Computed values

Q: What does ωB97M-V/SMD//B3LYP-D4 with 12 explicit outer waters give for the aqueous [Au(C2H4NO2)(OH)(H2O)]⁺ ion (square planar, singlet, ligand bound by 1 amine N and 1 carboxyl O; ligand, in any protonation state: glycinate)?
A: The intrinsic atomic orbital charge summed over the explicit outer waters is 0.27 e.

Task: estimate the ωB97M-V/SMD//B3LYP-D4 with 12 explicit outer waters result for aqueous [Hf(C2H2O3)(H2O)6]²⁺ (dodecahedral, singlet, ligand bound by 1 alcohol O and 1 carboxyl O; ligand, in any protonation state: glycolate).
Answer: intrinsic atomic orbital charge summed over the explicit outer waters 0.55 e

Task: estimate the ωB97M-V/SMD//B3LYP-D4 with 12 explicit outer waters result for the aqueous [Sr(C2HO4)(H2O)6]⁺ ion (dodecahedral, singlet, ligand bound by 2 carboxyl O, protonated at carboxyl O; ligand, in any protonation state: oxalate).
Answer: intrinsic atomic orbital charge summed over the explicit outer waters 0.35 e

Q: What does ωB97M-V/SMD//B3LYP-D4 with 12 explicit outer waters give for [Ce(C5H7O2)(H2O)6]³⁺ in aqueous solution (square antiprismatic, singlet, ligand bound by 2 carbonyl O; ligand, in any protonation state: acetylacetonate)?
A: The intrinsic atomic orbital charge summed over the explicit outer waters is 0.75 e.

Q: What does ωB97M-V/SMD//B3LYP-D4 with 12 explicit outer waters give for [Ce(C6H6NO6)(H2O)5] in aqueous solution (capped square antiprismatic, doublet, ligand bound by 1 amine N and 3 carboxyl O; ligand, in any protonation state: nitrilotriacetate)?
A: The intrinsic atomic orbital charge summed over the explicit outer waters is -0.03 e.

Q: What does ωB97M-V/SMD//B3LYP-D4 with 12 explicit outer waters give for aqueous [Zn(C6H5N3)2(H2O)4]²⁺ (octahedral, singlet, ligand bound by 2 ring N, protonated at ring N ×2; ligand, in any protonation state: benzotriazole) (remark: a structure keeps a stray imaginary mode)?
A: The intrinsic atomic orbital charge summed over the explicit outer waters is 0.39 e.

Q: What does ωB97M-V/SMD//B3LYP-D4 with 12 explicit outer waters give for aqueous [Bi(CH3N5)2(OH)2(H2O)2]⁺ (octahedral, singlet, ligand bound by 2 ring N, protonated at ring N ×2; ligand, in any protonation state: 5-aminotetrazolate)?
A: The intrinsic atomic orbital charge summed over the explicit outer waters is 0.12 e.

Q: What does ωB97M-V/SMD//B3LYP-D4 with 12 explicit outer waters give for [Hg(NO3)2(H2O)4] in aqueous solution (octahedral, singlet, ligand bound by 2 O; ligand, in any protonation state: nitrate)?
A: The intrinsic atomic orbital charge summed over the explicit outer waters is 0.28 e.

Task: estimate the ωB97M-V/SMD//B3LYP-D4 with 12 explicit outer waters result for [Cd(C6H6O7)(H2O)3] in aqueous solution (octahedral, singlet, ligand bound by 1 alcohol OH and 2 carboxyl O, protonated at carboxyl O and coordinated alcohol O; ligand, in any protonation state: citrate).
Answer: intrinsic atomic orbital charge summed over the explicit outer waters 0.16 e

Task: estimate the ωB97M-V/SMD//B3LYP-D4 with 12 explicit outer waters result for aqueous [Sn(C2H4NO2)(OH)4]⁻ (octahedral, singlet, ligand bound by 1 amine N and 1 carboxyl O; ligand, in any protonation state: glycinate).
Answer: intrinsic atomic orbital charge summed over the explicit outer waters -0.55 e

Task: estimate the ωB97M-V/SMD//B3LYP-D4 with 12 explicit outer waters result for the aqueous species Ti(C6H4O2)2(OH)2²⁻ (octahedral, singlet, ligand bound by 4 phenolic O; ligand, in any protonation state: catecholate).
Answer: intrinsic atomic orbital charge summed over the explicit outer waters -0.63 e

Task: estimate the ωB97M-V/SMD//B3LYP-D4 with 12 explicit outer waters result for [Ga(C6H5N3)2(H2O)4]³⁺ in aqueous solution (octahedral, singlet, ligand bound by 2 ring N, protonated at ring N ×2; ligand, in any protonation state: benzotriazole).
Answer: intrinsic atomic orbital charge summed over the explicit outer waters 0.77 e